DFT results

When T-phase BiFeO₃ is calculated with PBEsol+DMFT at 600 K, the magnetic-ion contribution to the states at the poorer edge of that gap is 0.00 %.
When KNiAl₂(PO₄)₃·2H₂O (C2/c) is calculated with PBEsol+DMFT at 600 K, the magnetic-ion contribution to the states at the poorer edge of that gap is 61 %.